First-principles data

Compound	Symmetry	System	Method	Remark	Result
one added water molecule (whole or as two hydroxyls) in amorphous In-Ga-Zn oxide (In:Ga:Zn = 2:1:2)	-	mean over sites beside voids, Fermi level at the conduction band minimum, against water vapour	DD-PBE0	a learned potential made the glass; not checked against measurements, and a related check on crystals missed; without dispersion	formation energy (charge 0, as two hydroxyls) -0.71 eV; formation energy (charge 0, as a whole molecule) -0.51 eV
fluorite-type CoSi2	-	migration of the Ta_Co–V_Co pair, path: the lowest for long-range travel	PBEsol	a rival form or path lies close; not checked against measurements	activation energy for migration under hydrostatic strain, volume change -1.5% 2.697 eV; activation energy for migration under hydrostatic strain, volume change +1.5% 2.508 eV; Em at -2% biaxial (001) in-plane strain, most favourable orientation 2.437 eV; Em at +2% biaxial (001) in-plane strain, most favourable orientation 2.333 eV; diffusion barrier for the most favourable orientation under uniaxial [100] loading, strain -1% 2.551 eV; diffusion barrier for the most favourable orientation under uniaxial [100] loading, strain +1% 2.503 eV
beta-Si3N4	P63/m	Ti on Si's site, net spin 1 μB at charge -1 and 2 μB at charge -2	r²SCAN	such energies were too low in their lab check	vertical absorption energy for exciting an electron from the defect at charge -2 to the conduction band 0.98 eV; vertical emission energy for radiative hole capture at charge state -2 4.01 eV
InGaZnO4	P2/m	complex formed by a tungsten atom occupying an indium lattice site and a lithium atom occupying a zinc lattice site, row-type Ga/Zn order, net charge +2, at the In position surrounded by 6 O between 2.15 and 2.21 Å away	r²SCAN	such values missed their lab check, which had only other elements	initial-state In 3d core-level shift ΔEB with respect to the perfect crystal for the atom at 3.1 Å from the defect centre 1.05 eV; initial-state Zn 2p core-level shift ΔEB with respect to the perfect crystal for the atom at 3.7 Å from the defect centre 0.43 eV; initial-state In 3d core-level shift ΔEB with respect to the perfect crystal for the atom at 3.8 Å from the defect centre 0.86 eV; initial-state Zn 2p core-level shift ΔEB with respect to the perfect crystal for the atom at 4.1 Å from the defect centre 0.33 eV; initial-state Ga 2p core-level shift ΔEB with respect to the perfect crystal for the atom at 4.6 Å from the defect centre 0.19 eV; initial-state Ga 2p core-level shift ΔEB with respect to the perfect crystal for the atom at 4.9 Å from the defect centre 0.50 eV